Simulation summary

Crystal	Space group	Functional	Remark	Heat of formation [eV/atom]	observed
Ni4MnGe3	I4/mmm	PBEsol	doubtful: it includes the strain energy of another functional's geometry	-0.06	-
AgCu5Sn2	Amm2	PBE	-	0.04	-
CrZn3Tl2Se4	P-4m2	rev-vdW-DF2	-	-0.25	-
ordered Al0.5Ga0.5BAs2	P-42m	SCAN	doubtful: it includes the strain energy of another functional's geometry	-0.09	-
MgLaLuO4	I4mm	MACE-MPA-0 (machine-learned potential)	-	-3.25	-
ordered Cd0.6Zn0.4S0.6Se0.4	R3m	revTPSS	doubtful: it includes the strain energy of another functional's geometry	-0.59	-
PdReSe2Te2	Pm	r2SCAN+rVV10	-	-0.11	-
ordered AlP0.75Sb0.25	Cm	PBE	-	-0.48	-
GeSb2STe3	R3m	LDA	-	-0.13	-
Dy3Co6Si2	Im-3m	PBE	-	-0.46	-
hexagonal trisodium bismuthide	P63/mmc	PET-MAD-S 1.6 (machine-learned potential)	-	-0.41	formation enthalpy -191 kJ/mol, or -0.494 eV/atom
Zr3PtSi4	Pm	SevenNet-0 (machine-learned potential)	-	-0.77	-
Ni8Ge3Si	Pmm2	MACE-MPA-0 (machine-learned potential)	-	-0.33	-
KMgScH6	P-6m2	rSCAN	doubtful: it includes the strain energy of another functional's geometry	-0.22	-
Hf4NbN5	I4/mmm	revPBE	doubtful: it includes the strain energy of another functional's geometry	-1.60	-
Mn3Fe5	Im-3m	rSCAN	doubtful: it includes the strain energy of another functional's geometry	0.25	-
ordered MoS0.5Se1.5	P3m1	PET-OMat-S (machine-learned potential)	doubtful: it includes the strain energy of another functional's geometry	-0.70	-
LaNbO3	Pm-3m	r2SCAN	-	-3.03	-
Mg3ZrSn2O9	P-3m1	PBE	-	-1.89	-
Hf4WSi5	R-3m	r2SCAN	-	-0.37	-
Pb2ZrSnO6	P4/mmm	PBE	doubtful: it includes the strain energy of another functional's geometry	-1.90	-
AuCuIn	P63/mmc	SevenNet-0 (machine-learned potential)	-	-0.03	-
ScTi6Nb	P-6m2	PBEsol	-	0.06	-
ScGe2SbTe5	P3m1	WC	doubtful: it includes the strain energy of another functional's geometry	-0.40	-